Relaxed structures from a DFT study of Ru(EtCp)(dmpd) adsorbed on Ru(10-15) precovered with 1.2 (EtCp) per nm²

They can include metastable forms and reference structures, such as a clean host or a free molecule. Learned potentials proposed many of the starting structures, and made any amorphous part.

A slab (C28H38Ru101), relaxed in rev-vdW-DF2 with the first 50 atoms held:
167
Lattice="14.2115 0 0 -6.4626 11.9131 0 0 0 25" pbc="T T F"
Ru 7.378 0.919 6
Ru 6.086 3.301 6
Ru 4.793 5.684 6
Ru 3.501 8.067 6
Ru 2.208 10.449 6
Ru 0.273 0.148 6.134
Ru -1.02 2.53 6.134
Ru -2.312 4.913 6.134
Ru -3.605 7.296 6.134
Ru -4.897 9.678 6.134
Ru 4.793 1.058 6.803
Ru 3.501 3.441 6.803
Ru 2.208 5.824 6.803
Ru 0.916 8.206 6.803
Ru -0.377 10.589 6.803
Ru 11.899 0.287 6.937
Ru 10.607 2.67 6.937
Ru 9.314 5.053 6.937
Ru 8.022 7.435 6.937
Ru 6.729 9.818 6.937
Ru 2.208 1.198 7.607
Ru 0.916 3.581 7.607
Ru -0.377 5.963 7.607
Ru -1.669 8.346 7.607
Ru -2.962 10.729 7.607
Ru 9.314 0.427 7.741
Ru 8.022 2.81 7.741
Ru 6.729 5.192 7.741
Ru 5.437 7.575 7.741
Ru 4.144 9.957 7.741
Ru -0.377 1.338 8.411
Ru -1.669 3.72 8.411
Ru -2.962 6.103 8.411
Ru -4.254 8.485 8.411
Ru -5.547 10.868 8.411
Ru 6.729 0.567 8.544
Ru 5.437 2.949 8.544
Ru 4.144 5.332 8.544
Ru 2.852 7.714 8.544
Ru 1.559 10.097 8.544
Ru 11.25 1.477 9.214
Ru 9.957 3.86 9.214
Ru 8.665 6.242 9.214
Ru 7.372 8.625 9.214
Ru 6.08 11.008 9.214
Ru 4.144 0.706 9.348
Ru 2.852 3.089 9.348
Ru 1.559 5.471 9.348
Ru 0.267 7.854 9.348
Ru -1.026 10.237 9.348
Ru 8.668 1.624 10.026
Ru 7.381 3.997 10.005
Ru 6.088 6.386 10.007
Ru 4.791 8.767 10.012
Ru 3.502 11.15 10.012
Ru 1.569 0.844 10.113
Ru 0.278 3.233 10.127
Ru -1.018 5.615 10.119
Ru -2.307 8 10.124
Ru -3.609 10.38 10.13
Ru 6.081 1.761 10.767
Ru 4.788 4.136 10.785
Ru 3.501 6.529 10.771
Ru 2.204 8.908 10.765
Ru 0.907 11.293 10.795
Ru 13.16 0.985 10.911
Ru 11.876 3.371 10.95
Ru 10.606 5.749 10.941
Ru 9.306 8.13 10.922
Ru 7.998 10.517 10.932
Ru 3.465 1.876 11.642
Ru 0.883 6.644 11.627
Ru -1.729 11.398 11.62
Ru 10.59 1.117 11.713
Ru 9.31 3.52 11.712
Ru 2.178 4.255 11.651
Ru 7.999 5.876 11.702
Ru 6.709 8.26 11.709
Ru -0.405 9.032 11.654
Ru 5.426 10.658 11.744
Ru 0.864 2.021 12.33
Ru -0.422 4.398 12.341
Ru -1.667 6.795 12.325
Ru -2.981 9.183 12.34
Ru 5.411 5.979 12.448
Ru 2.819 10.769 12.444
Ru -4.311 11.533 12.373
Ru 6.681 3.652 12.454
Ru 4.108 8.381 12.522
Ru 8.03 1.262 12.578
Ru 12.595 2.175 13.085
Ru 9.992 6.995 13.125
Ru 8.707 9.308 13.137
Ru 7.338 11.747 13.118
Ru 5.43 1.405 13.22
Ru 4.185 3.785 13.206
Ru 11.329 4.609 13.171
Ru 2.896 6.128 13.271
Ru 1.545 8.511 13.253
Ru 0.287 10.934 13.264
H 10.474 1.832 14.717
C 7.714 2.056 14.74
C 4.53 8.192 14.684
H 10.566 0.086 14.796
C 8.554 0.891 14.759
H 1.52 2.047 14.813
H 5.543 8.575 14.799
H 8.108 3.067 14.856
H 6.99 6.486 14.931
C 3.367 9.026 14.872
Ru -5.059 10.985 14.936
H 8.209 5.225 14.974
H 3.437 10.103 15.009
C 6.339 1.697 15.114
C 4.131 6.825 15.059
C 8.979 7.274 15.092
C 1.217 11.647 15.086
C 6.331 0.241 15.25
H 3.801 0.71 15.248
C 10 0.949 15.188
H -1.134 7.043 15.241
C 8.428 8.664 15.166
C 10.813 4.53 15.276
C -2.999 5.904 15.324
C -3.815 7.1 15.254
C 2.253 8.207 15.296
H 9.76 4.262 15.374
H 4.843 6.062 15.371
C 7.951 6.206 15.388
C 2.746 6.827 15.42
H 7.362 8.67 15.421
C 1.632 1.193 15.482
H -3.252 8.021 15.457
H -0.932 5.307 15.582
H 1.169 5.384 15.604
H 5.724 2.358 15.733
H 3.315 4.059 15.689
H 1.584 10.813 15.688
C 2.861 0.501 15.752
H 11.492 3.823 15.767
C -1.575 6.177 15.764
H -0.902 11.606 15.787
H 1.418 8.582 15.899
H 8.976 9.239 15.973
C 2.029 5.746 16.194
C 0.61 0.634 16.322
H -0.43 0.948 16.363
H 7.805 6.109 16.482
C 2.899 4.554 16.59
H -2.152 10.127 16.628
C 10.144 1.024 16.714
H -1.57 6.397 16.849
C -3.845 11.428 16.762
H 11.206 1.083 17.001
H 9.633 1.913 17.116
H 2.307 3.801 17.129
H 1.594 6.206 17.103
C -5.242 11.521 17.101
H 9.712 0.137 17.204
H 3.741 4.857 17.23
C -2.843 10.511 17.398
H -3.363 9.63 17.809
H -5.756 10.876 17.812
H 4.964 0.164 18.119
C -2.05 11.21 18.513
H -1.323 10.521 18.967
H -2.723 11.571 19.304
